intermetallic ScReNi<sub>4</sub> in F-43m, No. 216 / MACE-MPA-0 (machine-learned potential) / bulk modulus: 191 GPa